Sc2Mg2N2SO [#139]; DFT (PBEsol); electron effective mass 0.25 m_e
Al2PtMo [#123], -3% (001) biaxial strain; hybrid DFT (HSE06) (remark: without LO-TO splitting); highest Γ-point phonon frequency 369 cm⁻¹
HgBa2O3 [#166]; DFT (PBEsol); Θ_D (elastic) 163.1 K
CuPt-ordered Ga0.5Al0.5As, 0.5 GPa; hybrid DFT (HSE06); calculated lowest direct band-gap energy E_dir 1.790 eV